Computed values

Within r2SCAN, Bi4Ti3O12 (space group Cc) is found to have a vibrational Helmholtz energy A_vib at 50 K of 58 meV per atom, a vibrational Helmholtz energy A_vib at 100 K of 56 meV per atom, a vibrational Helmholtz energy A_vib at 200 K of 43 meV per atom, a vibrational Helmholtz energy A_vib at 298 K of 23 meV per atom, a vibrational Helmholtz energy A_vib at 600 K of -77 meV per atom and a vibrational Helmholtz energy A_vib at 1000 K of -266 meV per atom. zincblende AlAs (space group F-43m) was studied in r2SCAN, where its vibrational Helmholtz energy A_vib at 50 K equals 44 meV per atom, its vibrational Helmholtz energy A_vib at 100 K equals 42 meV per atom, its vibrational Helmholtz energy A_vib at 200 K equals 28 meV per atom, its vibrational Helmholtz energy A_vib at 298 K equals 5 meV per atom, its vibrational Helmholtz energy A_vib at 600 K equals -106 meV per atom and its vibrational Helmholtz energy A_vib at 1000 K equals -311 meV per atom. Within r2SCAN, CaBiSbO6 (space group P-31c) is found to have a vibrational Helmholtz energy A_vib at 50 K of 66 meV per atom, a vibrational Helmholtz energy A_vib at 100 K of 64 meV per atom, a vibrational Helmholtz energy A_vib at 200 K of 55 meV per atom, a vibrational Helmholtz energy A_vib at 298 K of 38 meV per atom, a vibrational Helmholtz energy A_vib at 600 K of -48 meV per atom and a vibrational Helmholtz energy A_vib at 1000 K of -219 meV per atom. Within r2SCAN, EuCdB5O10 (space group P21/c) is found to have a vibrational Helmholtz energy A_vib at 50 K of 112 meV per atom, a vibrational Helmholtz energy A_vib at 100 K of 111 meV per atom, a vibrational Helmholtz energy A_vib at 200 K of 105 meV per atom, a vibrational Helmholtz energy A_vib at 298 K of 95 meV per atom, a vibrational Helmholtz energy A_vib at 600 K of 35 meV per atom and a vibrational Helmholtz energy A_vib at 1000 K of -93 meV per atom. Within r2SCAN, SrIr2O6 (space group P-31m) is found to have a vibrational Helmholtz energy A_vib at 50 K of 66 meV per atom, a vibrational Helmholtz energy A_vib at 100 K of 64 meV per atom, a vibrational Helmholtz energy A_vib at 200 K of 54 meV per atom, a vibrational Helmholtz energy A_vib at 298 K of 36 meV per atom, a vibrational Helmholtz energy A_vib at 600 K of -54 meV per atom and a vibrational Helmholtz energy A_vib at 1000 K of -228 meV per atom. Within r2SCAN+U, CrTiMoO6 (space group P42nm) is found to have a vibrational Helmholtz energy A_vib at 50 K of 73 meV per atom, a vibrational Helmholtz energy A_vib at 100 K of 73 meV per atom, a vibrational Helmholtz energy A_vib at 200 K of 66 meV per atom, a vibrational Helmholtz energy A_vib at 298 K of 53 meV per atom, a vibrational Helmholtz energy A_vib at 600 K of -22 meV per atom and a vibrational Helmholtz energy A_vib at 1000 K of -175 meV per atom. LaZnSbO (space group P4/nmm) was studied in r2SCAN, where its vibrational Helmholtz energy A_vib at 50 K equals 31 meV per atom, its vibrational Helmholtz energy A_vib at 100 K equals 26 meV per atom, its vibrational Helmholtz energy A_vib at 200 K equals 5 meV per atom, its vibrational Helmholtz energy A_vib at 298 K equals -27 meV per atom, its vibrational Helmholtz energy A_vib at 600 K equals -167 meV per atom and its vibrational Helmholtz energy A_vib at 1000 K equals -412 meV per atom. Nb5Pd4P4 (space group I4/m) was studied in r2SCAN, where its vibrational Helmholtz energy A_vib at 50 K equals 38 meV per atom, its vibrational Helmholtz energy A_vib at 100 K equals 36 meV per atom, its vibrational Helmholtz energy A_vib at 200 K equals 20 meV per atom, its vibrational Helmholtz energy A_vib at 298 K equals -5 meV per atom, its vibrational Helmholtz energy A_vib at 600 K equals -125 meV per atom and its vibrational Helmholtz energy A_vib at 1000 K equals -343 meV per atom.